compound, space group, case, theory, surface energy [J/m²]
(10-14)-oriented rhombohedral Ag3Pd4 surface, R-3m, -, r2SCAN meta-GGA, 1.4
(20-21)-oriented hexagonal BiSc2P surface, P63/mmc, -, r2SCAN+rVV10, 1.1
(102)-oriented tetragonal Zn3MgSe4 surface, I-42m, -, r2SCAN meta-GGA, 0.4
(105)-oriented orthorhombic Th5SiS4 surface, Immm, -, r2SCAN meta-GGA, 0.9
(001)-oriented tetragonal SmSbS surface, P4/nmm, -, r2SCAN meta-GGA, 0.6
Th2Zn2Te, R-3m, (0001) surface, r2SCAN+rVV10, 1.2
(31-3)-oriented monoclinic Hf5O2N5 surface, C2/m, -, r2SCAN meta-GGA, 1.8
(110)-oriented pyrochlore Hf2Y2O7 surface, Fd-3m, -, r2SCAN+rVV10, 1.5
(001)-oriented orthorhombic PtZr3C surface, Cmcm, -, r2SCAN meta-GGA, 2.1
(011)-oriented orthorhombic SnZnAsP surface, I212121, -, r2SCAN+rVV10, 0.9
(010)-oriented orthorhombic K3BrCl2 surface, Immm, -, r2SCAN+rVV10, 0.3
(0001)-oriented hexagonal Be4IrV surface, P63mc, -, r2SCAN meta-GGA, 2.6
CdGaAlSe4, I-4, (121) surface, r2SCAN meta-GGA, 0.5
(111)-oriented orthorhombic Cd3Ni2Ho2 surface, Cmmm, without spin polarization, r2SCAN meta-GGA, 1.0
(10-13)-oriented hexagonal Laves phase Ir2Mg surface, -, -, GGA-PBEsol, 2.1
(001)-oriented tetragonal In3CuSb2Se2 surface, P-4m2, -, r2SCAN meta-GGA, 0.2
(100)-oriented CuAl2-type NiTa2 surface, -, without spin polarization, r2SCAN meta-GGA, 3.0
(120)-oriented orthorhombic HgMg3O4 surface, Pmn21, -, r2SCAN meta-GGA, 1.1
Cu4TiTe4, I-42m, (112) surface, r2SCAN+rVV10, 0.6
(102)-oriented tetragonal Cd2SeS surface, I-42d, -, r2SCAN+rVV10, 0.5
(100)-oriented monoclinic Sc2OI3 surface, C2/m, -, r2SCAN+rVV10, 0.1
(211)-oriented orthorhombic CoFeZr surface, Imma, -, r2SCAN meta-GGA, 2.3
(101)-oriented D022 Al3Nb surface, -, -, r2SCAN+rVV10, 2.3
(10-11)-oriented trigonal Ti6ON surface, P-31c, -, r2SCAN meta-GGA, 2.4
HfRu6P4, P-6m2, (11-22) surface, r2SCAN meta-GGA, 2.2
RbAuS3, C2/c, (021) surface, r2SCAN+rVV10, 0.3
(110)-oriented tetragonal InZn2AgTe4 surface, I-42m, -, r2SCAN+rVV10, 0.4
(131)-oriented monoclinic Ni3Na4Sb2O10 surface, C2/m, -, r2SCAN+U, 1.0
(210)-oriented tetragonal Co4Fe5 surface, I4/mmm, -, r2SCAN meta-GGA, 2.8
Li2CdTiO4, Pmn21, (120) surface, r2SCAN meta-GGA, 0.7
MgFeCo, Imma, (011) surface, r2SCAN meta-GGA, 1.8
(001)-oriented monoclinic ZnCu2GeTeS3 surface, Cm, -, r2SCAN+rVV10, 0.6